## boundary diffusion of Si along the Σ5 (001) TGB in face-centered cubic Ir
DFT (PBEsol) results
remark: the same calculation in r2SCAN missed its lab check
energy of the segregated solute minus that at its most stable site in bulk Ir: -0.77 eV

## Cl diffusion along the coherent interface of Ir(111) with Ru(0001), near-coincidence match 1:1, rotated through 0°, Ru layer strained in plane by 0.5% and 0.5%
DFT (PBEsol) results
remark: the same calculation in r2SCAN missed its lab check; an idealized interface; the defect probably lies lower away from the interface
energy of the segregated solute minus that at its most stable site in bulk Ir: -0.67 eV

## Cl diffusion along the coincidence interface of Ir(111) with N-terminated wurtzite AlN(000-1), 4:3 supercell match, relative rotation 30°, with the strain (1% and 1%) applied to AlN
RPBE results
remark: the same calculation in r2SCAN missed its lab check; an idealized interface
energy of the segregated solute minus that at its most stable site in bulk Ir: -2.61 eV